orthorhombic ordered Hf0.5Ti0.5Ge2 (Amm2) by HISS+SOC -> V/N 16.6 Å³ per atom
Rb2WOCl5 (I4mm), +1.5% uniaxial strain along [001] by r²SCAN+D3(BJ) -> calculated electronic band gap 0.00 eV